Crystal, Space group, Theory, "Mean ε2 over 800–2500 nm (interband only, no Drude term)"
Y2NiGa3, P3m1, r²SCAN, 36
IrGe, Pnma, r²SCAN, 12
Ag2Au8Al3, Cmmm, r²SCAN, 45
Pd6Au2Sb, C2/m, r²SCAN, 57
HfTaFe, I4mm, r²SCAN, 31
La3Mg2Pd2Si4, Immm, r²SCAN, 25
NbNiCu, Immm, r²SCAN, 32
YIr2CuB, P4/mmm, r²SCAN, 11
Ca3Ni2Ge4, C2/m, r²SCAN, 24
ZrAuB, Cmcm, r²SCAN, 21
TmS, Fm-3m, r²SCAN, 2.2
BaSr2LaRh, P4/mmm, r²SCAN, 25